RbK2InI4 [P2/m, monoclinic] was studied in r2SCAN+rVV10, where its E_form equals -1.4 eV/atom. Within r²SCAN, Ca2RhSn6 [Amm2] is found to have an E_form of -0.4 eV/atom. La2ScCo9 [R-3m, rhombohedral] was studied in r²SCAN, where its E_form equals 0.0 eV/atom. K2HAt [Pnma, orthorhombic] was studied in r2SCAN+rVV10, where its E_form equals -0.9 eV/atom. Sr2AcTaO6 [P21/c, monoclinic] was studied in r²SCAN, where its E_form equals -3.3 eV/atom. Within r2SCAN+U, Ni3(P2O7)2 [P21/c] is found to have an E_form of -2.0 eV/atom. YIrGaAl4 [P4/mmm, tetragonal] was studied in r²SCAN, where its E_form equals -0.7 eV/atom. KCuTiBr6 [C2] was studied in r2SCAN+rVV10, where its E_form equals -1.2 eV/atom. Within r2SCAN+U, LiTiF4 [Cmmm] is found to have an E_form of -3.5 eV/atom. Within r2SCAN+U+rVV10, Rb2HgMnBr6 [C2/m, monoclinic] is found to have an E_form of -1.3 eV/atom. Experimentally, ScAl2 (Fd-3m) has a formation enthalpy of -141.6 kJ/mol, or -0.4892 eV/atom (reaction calorimetry). Within r²SCAN, C15 ScAl2 [Fd-3m, cubic] is found to have an E_form of -0.5 eV/atom. Within r²SCAN, MnPd4Pt2 [P1, triclinic] is found to have an E_form of -0.2 eV/atom. SrPtAuSn2 [P4/nmm, tetragonal] was studied in r²SCAN, where its E_form equals -0.7 eV/atom. BaSrBiSbO6 [R3, rhombohedral] was studied in r²SCAN, where its E_form equals -2.2 eV/atom. Within r²SCAN, CrCoRu [P21/m, monoclinic] is found to have an E_form of 0.2 eV/atom. SnSiSe4 [P-42c, tetragonal] was studied in r2SCAN+rVV10, where its E_form equals -0.4 eV/atom. Within r2SCAN+rVV10, Ba2OTe [P4/nmm, tetragonal] is found to have an E_form of -2.5 eV/atom. Within r2SCAN+U+rVV10, ZrVCl6 [P-31c, trigonal] is found to have an E_form of -1.9 eV/atom. Ba8Ca3Nb5O24 [I4/mmm, tetragonal] was studied in r²SCAN, where its E_form equals -3.2 eV/atom. Tl4Ca3Cl10 [I4/mmm] was studied in r2SCAN+rVV10, where its E_form equals -2.0 eV/atom. Hf2NiZn3 [Pmm2, orthorhombic] was studied in r²SCAN, where its E_form equals -0.3 eV/atom. CaCu3O(PO4)3 [P21/m, monoclinic] was studied in r²SCAN, where its E_form equals -1.8 eV/atom. Within r2SCAN+U, NaLiUF6 [P42nm, tetragonal] is found to have an E_form of -3.6 eV/atom. Na2PtRh2Se6 [C2/m, monoclinic] was studied in r²SCAN, where its E_form equals -0.7 eV/atom. La8InBi5 [I-4] was studied in r2SCAN+rVV10, where its E_form equals -1.0 eV/atom. Ti8NiAg3 [P4/mmm] was studied in r²SCAN, where its E_form equals -0.1 eV/atom. Within r²SCAN, Zr2VRu5B2 [P4/mbm, tetragonal] is found to have an E_form of -0.7 eV/atom. Within r2SCAN+U, BaCoNpO6 [P312, trigonal] is found to have an E_form of -2.3 eV/atom. LiPb2InO6 [R3, rhombohedral] was studied in r²SCAN, where its E_form equals -1.4 eV/atom. Sc6In2N [Fm-3m, cubic] was studied in r²SCAN, where its E_form equals -0.8 eV/atom. Bi3O2F5 [Pnma] was studied in r²SCAN, where its E_form equals -2.2 eV/atom. Sc2MgS [R-3m, rhombohedral] was studied in r²SCAN, where its E_form equals -1.0 eV/atom.